Simulation summary

a tunnelling model on HSE06 + spin-orbit coupling predicts that indium replacing silicon at site 3 (surrounded by 1 Ti and 4 Si) in atomic plane 2 of sample 2 of an amorphous Ti0.62Si0.38 contact on silicon has a log₁₀(ρc in Ω·cm²) of -8.84.